First-principles data

Within RPBE//r²SCAN+rVV10, the reaction C4H12NOSi* + H* → C4H13NOSi at a full inhibitor layer of bis(dimethylamino)dimethylsilane (bound by SiMe2(NMe2)2 + H* → SiC4H12N* + C2H7N; 1.9 per nm²) on disordered RuO2 layer on Ru(0001), with 3.8 OH per nm² (a model of ruthenium's native oxide) (1.57 nm² cell) (remark: r2SCAN+rVV10 missed its lab check on layers' densities and losses; its electronic state is in doubt; one patch of a glass that a learned potential made) is found to have an activation energy Ea of 0.95 eV, an E_rxn, adsorbed final state of 0.81 eV, a ΔE_rxn to the separated products of -0.41 eV and a desorption energy E_des of the gas-phase product of -1.22 eV. Within transition-state theory on r²SCAN+rVV10, H2 adsorbed on a full inhibitor layer of pyridine (bound by pyridine → C5H4N* + H*; 3.8 per nm²) on bare TiSi2(001) in the C54 phase (supercell area 1.57 nm², p_gas = 10 Pa) (remark: this method missed its lab check on layers' densities and losses; may be too slow, as its settled product isn't used; the slab has a lower form) is found to have a log10 θeq of the intact molecule at 250 °C, neglecting reactions of -9.8. The reaction N-H* + Hf(NMe2)4 → N-Hf(NMe2)3* + HNMe2 (Hf(NMe2)4 = tetrakis(dimethylamido)hafnium) at a full inhibitor layer of (dimethylamino)trimethylsilane (bound by SiMe3(NMe2) + H* → SiC3H9* + C2H7N; 2.5 per nm²), less one molecule per cell, on amorphous Si2N2O slab bearing NH2 (1.7 nm⁻²), OH (3.4 nm⁻²) and NH (3.4 nm⁻²) (1.18 nm² surface unit cell) was studied in r²SCAN+rVV10 (remark: not checked against measurements; its edge-sharing tetrahedra may be unusually reactive; one patch of a glass that a learned potential made; the slab has a lower form), where its ΔE‡ relative to the separated reactants equals 0.39 eV, its surface reaction barrier starting from the adsorbed state equals 1.23 eV, its TS energy on the inhibited surface relative to that on the uninhibited surface, each at its best site equals 1.53 eV, its final-state energy with products adsorbed, relative to reactants at infinite separation equals -0.27 eV and its reaction energy from the separated reactants to the separated products equals -0.47 eV. (cyclopentadienyl)tris(dimethylamido)hafnium adsorbed on a full inhibitor layer of 1,2,4-triazole (bound by triazole + OH* → C2H2N3* + H2O; 4.2 per nm²) on amorphous HfO2 with 6.7 OH per nm² (1.19 nm² cell) was studied in r²SCAN+rVV10 (remark: not checked against measurements; one patch of a glass that a learned potential made), where its E_ads of the molecule (negative = bound) equals -1.00 eV.